Calculated properties

| Compound | Theory | Remark | ΔE(O*) [eV] |
|---|---|---|---|
| Pt/Ni/Ru(0001) surface (T = 25 °C, p = 1 Pa) | RPBE | counted from water less hydrogen | 2.24 |
| (0001) surface of ruthenium at 100 Pa and 200 °C | RPBE | counted from water less hydrogen | -0.20 |